The (211) surface of La3Pd3Se4 in I-43d was studied in r²SCAN, where its surface energy σ equals 0.60 J m-2.
Within r²SCAN, FeNi2Pt in P42/mmc, #131 is found to have a net spin moment of 1.28 μ_B/atom.
YAsO4 in P21/c was studied in r²SCAN, where its D_calc equals 5.10 g/cm3, its formation energy ΔE_cp relative to the most competing phases equals 54 meV atom⁻¹ and its cohesive energy E_c equals 5.63 eV/atom. Experiment gives YAsO4 (chernovite, I41/amd) a density of 4.87 g/cm³.
Within r²SCAN, wurtzite BAs (temperature: 300, carriers: holes, doping: 19) is found to have a fraction of hole scattering due to polar phonons in the pure crystal at 300 K of 13 %, an inverse hole lifetime due to polar phonons in the impurity-free crystal at 300 K of 0.1 per ps, a hole deformation potential Ξ_h of 3.3 eV, an ε_∞ (AMSET input) of 9.1 and an ε_static as supplied to AMSET of 9.2.
Zn3ZrTi2N6 in Pna21, #33 was studied in r2SCANh (remark: without LO-TO splitting), where its highest phonon wavenumber at q = 0 (without LO–TO splitting) equals 810 1/cm.
In4SeS3 in Pm was studied in r2SCAN+rVV10, where its volume equals 24.5 Å³/atom.
pyrite-type MgTe2 (temperature: 600, bands: hse06, carriers: holes, doping: 19) was studied in strained cells' levels (r2SCAN, without spin-orbit coupling), where its hole deformation potential Ξ_h equals 1.4 eV.
Within HSE, ZnAl2SnAs4 in Pmn21, #31 is found to have a calculated energy gap of 1.47 eV.
Li2CuO3 in C2/m was studied in r²SCAN, where its maximum on-site magnetic moment equals 0.50 μB, its J_s equals 0.00 T, its absolute DOS spin polarization at E_F equals 0.00 % and its FM stabilisation energy against the most favourable competing order equals -10 meV per magnetic atom.
ScTeS in P-1 (temperature: 600, bands: hse06, carriers: holes, doping: 19) was studied in perturbation theory (r2SCAN), where its ε_∞ (AMSET input) equals 13.7.
Within r2SCAN, quasi-harmonic to first order, Fe2CoGa in F-43m, #216 is found to have a mean linear thermal expansion coefficient at 300 K from r2SCAN of 15.6 ×10⁻⁶ K⁻¹, a mean α_L (r²SCAN, 300–1000 K) of 16.6 ×10⁻⁶ K⁻¹, a thermodynamic Gruneisen parameter γ_th at T = 300 K from the r2SCAN meta-GGA of 2.33 and an α_V B_T (300 K, r²SCAN) of 7.70 MPa/K.
Within GGA-PBEsol, Mg6Rh3Sn in P4/mmm is found to have a resistivity of a square wire of width 8 nm at 300 K of 24.6 μΩ cm.
Mg2ZrSnO6 in R3, #146 was studied in r²SCAN, where its shear modulus G equals 79 GPa and its modulus of elasticity equals 203 GPa.
Within AMSET without the carriers' screening of phonons (r2SCAN's bands fitted to HSE06's, with spin-orbit coupling), Ag3AuSb4Te4 in Pc, #7 (temperature: 600, bands: hse06, carriers: holes, doping: 19) is found to have an inverse hole lifetime due to polar phonons in the impurity-free crystal at 600 K of 19.0 per ps and a S (AMSET, p = 10¹⁹ cm⁻³, T = 600 K) of 420 μV K⁻¹.
ordered Hf0.25Zr0.5Ti0.25Pt in Pm, #6 was studied in r²SCAN, where its enthalpy of formation equals -1.15 eV/atom.
Within HSE, BaPt4Si6P6 in R-3 is found to have a calculated direct gap E_g^dir of 0.15 eV.
Within Boltzmann equation in r2SCAN+U, MgNiO2 in R-3m, #166 (temperature: 300, grain: 20) (remark: without scattering by spins) is found to have an average lattice thermal conductivity at 300 K from the Boltzmann transport equation with r2SCAN+U of 25.14 W/(m·K), a smallest principal value of the lattice thermal conductivity tensor at 300 K from the Boltzmann transport equation with r²SCAN+U of 21.78 W/(m·K), a ratio of maximum to minimum directional lattice thermal conductivity at 300 K from the Boltzmann transport equation with r2SCAN+U of 1.23 and an average lattice thermal conductivity at 300 K for a grain size of 20 nm (r2SCAN+U) of 9.6 W/(m·K).
Within TASK, ZnSi4C4 in P-3m1, #164 is found to have a calculated energy gap of 0.16 eV.
Within the Boltzmann equation for a metal (r2SCAN, scaled by Ziman's formula, with PBEsol's spin-orbit correction), Pt6SbAsTe2 in R3m, #160 (spin-orbit: if heavy) is found to have a phonon contribution to the resistivity at 77 K from Ziman's formula with the r2SCAN functional and any spin-orbit coupling (SOC) correction of 4.88 μΩ cm.
Within r²SCAN, Cd2Ge2Te3Se in R3m is found to have a clamped-ion permittivity ε_∞ computed with the r2SCAN functional of 15.87.
Within r2SCAN+rVV10, the (11-1) surface of RbTlGa2Te3 in P2/m is found to have a surface energy σ of 0.35 J m-2.
Ba2Se3 in I41md was studied in HSE, where its calculated direct gap E_g^dir equals 1.55 eV.
Na3Li3Fe3(PO4)4 in I213, #199 was studied in r2SCAN+U, where its D_calc equals 2.93 g/cm3 and its formation energy ΔE_cp relative to the most competing phases equals 73 meV atom⁻¹.
Within r2SCAN+D4, LiCuS in F-43m, #216 is found to have a K_0 of 75 GPa.
LaTiS3 in Pnma was studied in HSE, where its calculated energy gap equals 1.25 eV.
The (211) surface of Y2Ni2O7 in Fd-3m (no spin) was studied in r²SCAN, where its surface energy σ equals 1.66 J m-2.
Within r2SCAN with the coupling to phonons, Sr2Pt2Au in Immm is found to have a Sommerfeld constant γ from r2SCAN of 4.84 mJ/(mol K²).
Within r2SCAN+rVV10, LaPrTe2 in R-3m, #166 is found to have a bandwidth of hyperbolic dispersion of 0.00 eV, a C* of 32, a lightness L* of 52, a CIELAB red–green component of 25, a CIE b* of 19 and a lowest principal plasma energy of 4.38 eV.
Within r²SCAN, ordered Cd0.5Zn0.5Sb1.5As0.5 in P21/c, #14 is found to have a shear modulus G of 22 GPa and a modulus of elasticity of 56 GPa.
Within r²SCAN, SrTi2O5 in C2 is found to have a D_calc of 4.67 g/cm3, a formation energy ΔE_cp relative to the most competing phases of 34 meV atom⁻¹ and a cohesive energy E_c of 6.54 eV/atom.
Within r2SCANh, Ti2PoO6 in C2/c, #15 is found to have a net spin moment of 0.00 μ_B/atom.
Within r²SCAN, Al2CN in Pm, #6 is found to have an a-axis plasma frequency of 0.49 eV, a plasma frequency along the b axis of 6.11 eV and an ω_p (E ∥ c) of 0.45 eV.